Crystal; System; Theory; Remark; Core-level N 1s binding-energy shift (relative to N bonded to 2 C and Mo in gaseous Mo(NMe2)4) [eV]
SiO₂(101) (α-cristobalite, single SiOH: 4.9 nm⁻²); "N atom (in a molecule with no bond to the surface; bonded to 2 C and Mo; one of 4 alike) of intact adsorbed Mo(NMe2)4, coverage 0.61 per nm²"; PBEsol ΔSCF on r2SCAN+rVV10 geometries; not checked against measurements; 0.05